Computed values

compound; space group; theory; result
BaVO(H2PO4)(PO4)·H2O; P21/c; r2SCAN+U; "opposite-spin valence band edge below the VBM 1.52 eV; energy separation between the spin-up and spin-down conduction band minima 0.75 eV"
Li2CeMoO4; I-4m2; r2SCAN+U; effective mass of electrons 0.70 m_0
AgBiCl4; C2/c; r2SCAN+rVV10; "Ag 4d PDOS per atom integrated over occupied states 9.9; DOS-weighted average of E − E_VBM over occupied Ag 4d states -1.54 eV; Bi 6s PDOS per atom integrated over occupied states 2.0; DOS-weighted average of E − E_VBM over occupied Bi 6s states -9.52 eV; Bi 6p PDOS per atom integrated over occupied states 1.8; Cl 3p PDOS per atom integrated over occupied states 5.5"
Ca3LaP2N; Immm; r²SCAN; "stiffness coefficient c11 140 GPa; stiffness coefficient c12 20.2 GPa; stiffness coefficient c13 34.8 GPa; stiffness coefficient c22 145 GPa; stiffness coefficient c23 36.1 GPa; stiffness coefficient c33 130 GPa"